First-principles data

crystal & symmetry & method & remark & result \\
\hline
ordered AgGa$_{2.5}$Al$_{2.5}$ & C2/m, #12 & r2SCAN meta-GGA & - & Ag 4d orbital occupancy per atom 9.7; Ag 4d-band center vs. E$_F$ (occupied states) -5.91 eV; Ga 4s orbital occupancy per atom 1.2; Ga 4s-band center vs. E$_F$ (occupied states) -5.72 eV; Ga 4p orbital occupancy per atom 2.0; Ga 4p-band center vs. E$_F$ (occupied states) -4.10 eV \\
MgHf$_2$ZrRh$_4$ & R$\bar{3}$m, #166 & r2SCAN meta-GGA & - & reflectance at 450 nm 41 %; reflectance at 550 nm 34 %; reflectance at 633 nm 40 %; reflectance at 650 nm 42 % \\
Sr2NiWO6 & C2/m & r²SCAN+U & - & hole mass 18° off the a-axis 2.0 m_e; hole effective mass along the b axis 5.7 m_e; m$_h$* (18° from c*) 6.3 m_e \\
Cs3K(TeO3)2 & P-3m1 & r²SCAN+rVV10 & - & effective mass of holes in the a–b plane 19 m_e; m$_h$* (∥ c) 2.5 m_e \\
ScPdPt6 & P4/mmm & r2SCAN meta-GGA & - & bulk resistivity times mean free path along the axis where the product is largest 9.77 ×10⁻¹⁶ Ω m² \\
KGaPH & P3m1 & r2SCAN meta-GGA & - & Pugh's ratio B/G 1.45; speed of longitudinal sound waves 5.13 km/s; transverse acoustic velocity 3.08 km/s; mean sound velocity v$_m$ 3.40 km/s; Debye temperature 374 K; glass limit of κ$_{lat}$ 0.86 W/m·K \\
C30H30N2O16Tm2 & P-1 & HSE06 hybrid DFT & 4f levels left out & theoretical smallest direct band-gap energy E$_g$,dir 4.41 eV \\
K$_3$Sr$_2$PuO$_6$ & C2/m, #12 & r2SCAN meta-GGA & - & atomic volume 17.4 A^3/atom \\
LaCu$_3$Zn$_2$ & Cmcm, #63 & r2SCAN meta-GGA & - & σ$_{abs}$/V for a small spherical nanoparticle in water at λ = 400–700 nm 21 μm²/μm³; σ$_{abs}$/V for a small spherical nanoparticle in water at λ = 700–1350 nm 4.5 μm²/μm³ \\
C14 HfFe$_2$ & - & r2SCAN meta-GGA & - & density of states at the Fermi level with spin-orbit coupling 0.51 per eV per atom; atomisation energy per atom including spin-orbit effects 5.32 eV/atom \\
Pd$_8$Ga & I4/mmm, #139 & r2SCAN meta-GGA & - & lightness (L*) 84; a* coordinate in CIELAB color space 0.00; CIE 1976 b* coordinate 3; chroma in the CIE L*a*b* colour space 3 \\
Ca$_4$RhPd$_2$ & R$\bar{3}$m, #166 & r2SCAN meta-GGA & - & spectral extent of optical hyperbolicity 0.00 eV; average imaginary part of the interband relative permittivity (800–2500 nm) 44 \\
CuSi & Immm & r2SCAN meta-GGA & - & interband imaginary permittivity ε″ at 3 eV 11; interband imaginary permittivity ε″ at 5 eV 12 \\
ordered IrGa$_{0.5}$Al$_{0.5}$ & P4/mmm, #123 & r2SCAN meta-GGA & - & reflectance at 450 nm 41 %; reflectance at 550 nm 43 %; reflectance at 633 nm 47 %; reflectance at 650 nm 47 % \\
antiperovskite Fe$_3$NiN & - & r2SCAN meta-GGA & - & spectral position of the reflectivity minimum 410 nm; R at the reflectance dip 41 % \\
RbNb$_3$O$_8$ & Pmmn, #59 & HSE06 hybrid DFT & - & theoretical smallest direct band-gap energy E$_g$,dir 4.36 eV; theoretical E$_{gap}$ with SO coupling 4.09 eV \\